First-principles data

We ran r2SCAN+rVV10 on BiSb (space group R3m) and found that its modulus of rigidity is 22 GPa and its E is 56 GPa.

We ran r2SCAN on Zr<sub>2</sub>ZnC (space group P6<sub>3</sub>/mmc) and found that its modulus of rigidity is 44 GPa and its E is 116 GPa.

When In<sub>2</sub>AsP (space group P-4m2) is calculated with r2SCAN, the modulus of rigidity is 31 GPa and the E is 81 GPa.

We ran r2SCAN on Mn<sub>6</sub>FeZnN<sub>2</sub> (space group P4/mmm) and found that its modulus of rigidity is 85 GPa and its E is 208 GPa.

When AgMgGaSe3 (space group Cc) is calculated with r2SCAN, the modulus of rigidity is 17 GPa and the E is 46 GPa.

When CsHSeO<sub>4</sub> (space group P2<sub>1</sub>/c) is calculated with r2SCAN, the modulus of rigidity is 8 GPa and the E is 21 GPa.

When Cs2Th2Te5 (space group Cmce) is calculated with r2SCAN+rVV10, the modulus of rigidity is 14 GPa and the E is 35 GPa.

We ran r2SCAN on Mg3CrO6 (space group R-3) and found that its modulus of rigidity is 76 GPa and its E is 196 GPa.

When Ba<sub>4</sub>P<sub>2</sub>O (space group I4/mmm) is calculated with r2SCAN, the modulus of rigidity is 23 GPa and the E is 59 GPa.

When CsCl-type TiBe is calculated with PBEsol, the modulus of rigidity is 80 GPa and the E is 199 GPa.

We ran r2SCAN+U on CrNb<sub>3</sub>O<sub>6</sub> (space group P1) and found that its modulus of rigidity is 88 GPa and its E is 231 GPa.

When SrTe<sub>2</sub> (space group I4/mcm) is calculated with r2SCAN+U+rVV10, the modulus of rigidity is 23 GPa and the E is 56 GPa.

When rock-salt LaO (space group Fm-3m) is calculated with r2SCAN, the modulus of rigidity is 65.9 GPa and the E is 170 GPa.

We ran r2SCAN on MnIr<sub>3</sub> (space group P6<sub>3</sub>/mmc) and found that its modulus of rigidity is 132 GPa and its E is 342 GPa.

When TiNiGe (space group Pnma) is calculated with r2SCAN, the modulus of rigidity is 92 GPa and the E is 234 GPa.

When BaSr<sub>4</sub>O<sub>5</sub> (space group R-3m) is calculated with r2SCAN+U, the modulus of rigidity is 54 GPa and the E is 134 GPa.

In the lab, Ti3SiC2 (P63/mmc) shows a shear modulus of 133 GPa and a Young's modulus of 310 GPa (ceramic). We ran r2SCAN on Ti3SiC2 (space group P63/mmc) and found that its modulus of rigidity is 149 GPa and its E is 356 GPa.

We ran r2SCAN on Mn<sub>5</sub>Fe<sub>3</sub> (space group Cmmm) and found that its modulus of rigidity is 66 GPa and its E is 168 GPa.

We ran r2SCAN on Sr<sub>2</sub>Mg<sub>2</sub>P<sub>3</sub> (space group C2/m) and found that its modulus of rigidity is 39 GPa and its E is 96 GPa.

When Co<sub>2</sub>Sc<sub>2</sub>O<sub>3</sub>Se<sub>2</sub> (space group Immm) is calculated with r2SCAN, the modulus of rigidity is 47 GPa and the E is 124 GPa.

We ran r2SCAN+rVV10 on antiperovskite Sr3SbN (space group Pm-3m) and found that its modulus of rigidity is 43 GPa and its E is 101 GPa.

We ran r2SCAN on Ho<sub>6</sub>NiSe<sub>5</sub> (space group C2/m) and found that its modulus of rigidity is 47 GPa and its E is 114 GPa.

We ran r2SCAN on Sr2CoO4 (space group I4/mmm) and found that its modulus of rigidity is 68 GPa and its E is 174 GPa.

We ran r2SCAN on Ag<sub>2</sub>BeGeS<sub>4</sub> (space group I-4) and found that its modulus of rigidity is 22 GPa and its E is 60 GPa.